MACE-MPA-0 (machine-learned potential) run on CrCu4 (I4/m) finished: formation enthalpy = 0.2 eV atom⁻¹
DFT (PBEsol) run on Ga5InP4Sb2 (P3m1) finished: formation enthalpy = -0.2 eV atom⁻¹
MACE-MPA-0 (machine-learned potential) run on Zr₃Ga₂ (#127) finished: formation enthalpy = -0.6 eV atom⁻¹
hybrid DFT (HSE06) run on HfZrSe₂Te₂ (#164) (remark: doubtful: it includes the strain energy of another functional's geometry) finished: formation enthalpy = -1.3 eV atom⁻¹
SevenNet-l3i5 (machine-learned potential) run on Sr₂TiO₃F₂ (#129) finished: formation enthalpy = -3.4 eV atom⁻¹
LAK run on Mg₆SnSiO₂ (#123) (remark: doubtful: it includes the strain energy of another functional's geometry) finished: formation enthalpy = -1.1 eV atom⁻¹
DFT (PBEsol) run on PdAuAg2 (P-3m1) finished: formation enthalpy = 0.3 eV atom⁻¹
hybrid DFT (HSE06) run on KAuS2O8 (P-1) finished: formation enthalpy = -1.3 eV atom⁻¹
DFT (r2SCAN) run on Zr₈CuNiGa₂ (#89) finished: formation enthalpy = -0.3 eV atom⁻¹
AM05 run on V₂CuGa (#40) (remark: doubtful: it includes the strain energy of another functional's geometry) finished: formation enthalpy = 0.0 eV atom⁻¹
SCAN run on KSrHgSb (P-43m) finished: formation enthalpy = -0.8 eV atom⁻¹
hybrid DFT (HSE06) run on Ga₂Sb₂Te₅Se (#1) finished: formation enthalpy = -0.3 eV atom⁻¹
PET-OMat-S (machine-learned potential) run on NbTa₂VC₃ (#160) finished: formation enthalpy = -0.6 eV atom⁻¹
MS0 run on AlGaNAs (Pmm2), Pmm2 order with 44% unlike pairs finished: formation enthalpy = -0.4 eV atom⁻¹
DFT (r2SCAN) run on MnCo₂Tl₃ (#123) finished: formation enthalpy = 0.6 eV atom⁻¹
r2SCAN+D3(BJ)-ATM+SOC run on C₂H₆Mg (#14) finished: formation enthalpy = -0.1 eV atom⁻¹
PET-OMat-S+D3(BJ) (machine-learned potential) run on C₆H₆IN (#11) finished: formation enthalpy = -0.1 eV atom⁻¹
PBEsol+D3(BJ) run on InAlCl₆ (#5) finished: formation enthalpy = -1.5 eV atom⁻¹
PET-MAD-S 1.6 (machine-learned potential) run on MgHg2STe2 (P3m1) finished: formation enthalpy = -0.6 eV atom⁻¹
DFT (r2SCAN) run on CoPt₂Zn (#99) finished: formation enthalpy = -0.2 eV atom⁻¹
MS1 run on RuCuP (#216) finished: formation enthalpy = -0.1 eV atom⁻¹
DFT (PBEsol) run on BeHg₂SeTe₂ (#44) finished: formation enthalpy = -0.2 eV atom⁻¹
DFT (r2SCAN) run on MgVCl₆ (#148) finished: formation enthalpy = -1.6 eV atom⁻¹
PET-OMat-S (machine-learned potential) run on AuCuPS₄ (#82) finished: formation enthalpy = -0.1 eV atom⁻¹